## Al3P2Sb [I-4m2], Si on the Al site (SiAl) (next to 2 P and 2 Sb), substitution level 1/15
HSE06 results
remark: doubtful: it includes the strain energy of another functional's geometry
ΔE_sub: 2.03 eV

## CdAs2 [I4122], Ir substituting for Cd, 1 in 8
r2SCAN results
ΔE_sub: 2.18 eV

## InP (indium phosphide), Sc on the In site (ScIn), substitution level 1/16
r2SCAN results
ΔE_sub: -1.40 eV

## AlFe2B2 [P4/mbm], Pb on the Al site (PbAl), substitution level 1/6
r2SCAN results
ΔE_sub: 5.86 eV